Calculated properties

HN(CH3)2 adsorbed on Al-terminated D023-ZrAl3(110) by rev-vdW-DF2 → d_min(N–Al), adsorbate N to surface Al 2.09 Å, carbon–nitrogen bond length in the adsorbate 1.48 Å
HN(CH3)2 adsorbed on the Al-terminated Ni2Al3(10-11) surface by rev-vdW-DF2 → d_min(N–Al), adsorbate N to surface Al 2.11 Å, carbon–nitrogen bond length in the adsorbate 1.48 Å